D019 Ti3Sn [P63/mmc], +2% biaxial strain in the (0001) plane, other dimensions held by PBEsol => strain energy E_s 11.04 meV/atom, mean in-plane stress (negative in compression) 5.322 GPa
orthorhombic La2Cu2O5 [Pbam, No. 55], -1.2% (001) biaxial strain by MACE-MPA-0 (machine-learned potential) => strain energy E_s 2.356 meV/atom, mean in-plane stress (negative in compression) -2.535 GPa
cubic Cs2PbHgCl6 [Fm-3m, No. 225], under uniaxial strain of -3.6% in the [111] direction, other dimensions fixed by PET-MAD-S 1.6+D3(BJ) (machine-learned potential) => strain energy E_s 5.619 meV/atom, axial stress under uniaxial loading (tensile positive) -1.583 GPa
tetragonal Mo4CrSi3 [I4/mcm, No. 140], -0.5% (100) biaxial strain by MACE-MPA-0 (machine-learned potential) => strain energy E_s 0.924 meV/atom, mean in-plane stress (negative in compression) -2.199 GPa
orthorhombic Hg2Cd3Se4Te [Imm2, No. 44], +2% (100) biaxial strain by r2SCAN => strain energy E_s 5.271 meV/atom, mean in-plane stress (negative in compression) 1.469 GPa
trigonal In6P4AsSb [P3m1, No. 156], under biaxial strain of -3% in the (0001) plane, other dimensions fixed by PET-MAD-S 1.6 (machine-learned potential) => strain energy E_s 23.08 meV/atom, mean in-plane stress (negative in compression) -4.769 GPa
orthorhombic Mo2RhNi [Pmmn, No. 59], +2.25% (001) biaxial strain by MACE-MPA-0 (machine-learned potential) => strain energy E_s 19.90 meV/atom, mean in-plane stress (negative in compression) 9.598 GPa
orthorhombic MnCoNi2 [Pmmm, No. 47], -1.5% (001) biaxial strain by MEAM (force field) => strain energy E_s 5.187 meV/atom, mean in-plane stress (negative in compression) -4.938 GPa